First-principles data

At the WC level, LaCsSe2O8 (space group P-3m1, No. 164) (on the lattice of CsLaS2O8) shows a theoretical band gap E_g of 4.3 eV.